Mg2CdSn3O6 [Cm], +6.75% shear strain between [100] and [010] by vdW-DF2 → effective mass of electrons 0.36 m_e
Pd7Sn3 [C2/m] by r2SCAN meta-GGA → unit-cell parameter a 14.41 Å, lattice parameter b 4.141 Å, c 5.692 Å, mass per unit volume 11.07 g cm⁻³, avg. NN distance rNN 2.705 Å, conventional unit cell angle β 103.6 deg
chalcopyrite cadmium tin arsenide, ε_biax = +1.5% in the (110) plane by DFT (PBEsol) → energy relative to the unstrained structure 3.659 meV/atom, average in-plane stress (tensile positive) 1.450 GPa
tetragonal SiS2 [I-42d], at 6 GPa by HSE06 hybrid DFT → theoretical minimum direct band gap 3.422 eV, hole eff. mass (directional harmonic avg.) 0.946 m_e
C4H8N2O2Se [#2], ε_biax = -0.5% in the (010) plane by rVV10 (remark: doubtful) → hole eff. mass (directional harmonic avg.) 3.202 m_e
Hf4NiGaN2 [#187] by mBEEF → theoretical band-gap energy 0.00 eV
Hf2CrRh [#123] by mTASK → net spin moment 0.26 μ_B/atom
Ba4AsTe3 [Pm-3m], on the lattice of Ba4AsSe3 by r2SCAN meta-GGA → bulk modulus K 56 GPa
CrRh2 [#8] by vdW-DF3-opt2 → N(E) within ~0.2 eV of EF 1.078 states/eV per atom
C5H8F4N2O [C2/c] by DD-r2SCANH → theoretical minimum direct band gap 9.395 eV
HfSn2SSe5 [#156] by HSE06+D3 → unit-cell parameter a 3.766 Å, c 18.95 Å, mass per unit volume 6.014 g cm⁻³, avg. NN distance rNN 2.656 Å, smallest first-neighbour distance of selenium 2.679 Å, longest Se bond length in the first coordination shell 2.687 Å
TaMoCN [#186], P3m1 ordered phase, 25% dissimilar pairs by r2SCAN meta-GGA (remark: doubtful: a label or description may not fit the structure that was computed) → N(E) within ~0.4 eV of EF 0.441 states/eV per atom, energy per atom referenced to the P3m1-ordered phase with 12% unlike pairs 22.80 meV/atom
Na2ZnSiTe4 [I-4] by DFT (PBEsol) (remark: doubtful: it relaxed to a cell whose proportions differ from the given one's by over 8%) → effective mass of electrons 1.42 m_e
Co3PtNi2 [I41/amd] by EAM (force field) → Voigt–Reuss–Hill shear modulus 62.87 GPa, aggregate Young's modulus Y (VRH) 169.8 GPa, second-order elastic constant C11 237.1 GPa, second-order elastic constant C12 167.1 GPa, second-order elastic constant C13 168.4 GPa, second-order elastic constant C33 223.2 GPa
Nb2Pd4InGa [Pmmm], +4.5% shear strain between [001] and [100] by SevenNet-l3i5 (machine-learned potential) → energy relative to the unstrained structure 4.070 meV/atom, shear stress τ 1.732 GPa
Mg3YLu2Ir2Au [#38] by DFT-LDA → N(E) within ~0.2 eV of EF 0.583 states/eV per atom
FeIr2 [#164], 120° spiral spin structure by DFT (PBEsol) → avg. NN distance rNN 2.570 Å
Na3Mn2AsO6 [#12] by PBEsol+DMFT → maximum dynamically screened moment of a d shell in the paramagnetic state 4.842 μ_B, largest instantaneous d-shell moment m_inst 4.858 μ_B
Pb2SnZnTe4 [#166] by SevenNet-0 (machine-learned potential) (remark: without LO-TO splitting) → highest phonon wavenumber at q = 0 (without LO–TO splitting) 137 1/cm
C10H10F4N2Zn [P21/c] by rVV10 → ΔEf -0.57 eV/atom
Cs3TaS4 [I-42m] by MN15-L → hole eff. mass (directional harmonic avg.) 2.506 m_e
In4Al3As6Sb [#160] by PET-OMAD-S (machine-learned potential) → second-order elastic constant C44 23.18 GPa, polycrystalline Poisson's ratio ν (Hill average) 0.295, empirically estimated Vickers hardness 4.029 GPa, polycrystalline longitudinal elastic wave velocity vl 4.317 km s⁻¹, transverse wave speed cT in a polycrystalline solid 2.327 km s⁻¹, elastic Debye temperature θD 258.6 K
AgHBr2 [#140] by HSE06 hybrid DFT → theoretical band-gap energy 2.85 eV
MnNbO3 [#167], moments aligned ferromagnetically by DFT (PBEsol) → theoretical band-gap energy 0.00 eV
MgIr2Al2 [#59] by DFT (PBEsol) → bulk modulus K 148 GPa
Ir7Hg [#225], ε_biax = -0.5% in the (111) plane by PET-MAD-S 1.6 (machine-learned potential) → energy relative to the unstrained structure 1.301 meV/atom, average in-plane stress (tensile positive) -2.860 GPa
MgSn3C4N8 [#166], fixed MgZn3C4N8 cell by HSE06 hybrid DFT (remark: doubtful) → theoretical band-gap energy 0.24 eV
Co2Ir4GaAl [#123] by r2SCAN+rVV10 (remark: without LO-TO splitting) → highest phonon wavenumber at q = 0 (without LO–TO splitting) 347 1/cm
Rb2Li4UO6 [#164] by HSE06 hybrid DFT → average volume per atom 14.0 Å³ per atom
MgPbS2 [Pmc21], on the lattice of MgHgS2 by HSE06 hybrid DFT → avg. NN distance rNN 2.503 Å, average distance from the Pb site to its 4 nearest neighbors 2.868 Å
Hg2ZnTe3 [Immm] by HSE06 hybrid DFT → N(E) within ~0.2 eV of EF 0.458 states/eV per atom
strontium metaniobate [#51] by MACE-MPA-0 (machine-learned potential) → ΔEf -2.86 eV/atom